[AMSET without the carriers' screening of phonons (r2SCAN's bands fitted to HSE06's, with spin-orbit coupling)] BaCu₂SnS₄ in No. 152, temperature: 900, bands: hse06, carriers: holes, doping: 19: AMSET-calculated hole mobility μ_h at 900 K = 4 cm²/(V s), hole drift mobility along the second-best axis at T = 900 K from AMSET = 5 cm²/(V s), ratio of POP to total scattering rate for holes in the pristine crystal at T = 900 K = 99 %, inverse hole lifetime due to polar phonons in the impurity-free crystal at 900 K = 244.1 per ps, hole drift mobility μ computed using AMSET at a carrier density of 10¹⁹ cm⁻³ and 900 K = 4 cm²/(V s), p-type conductivity at p = 10¹⁹ cm⁻³ and 900 K (AMSET) = 6 S/cm